r2SCAN+U predicts that LiNi2P3O10 (P21/m) has an average spin moment per Ni atom including induced moments of 2 μ_B.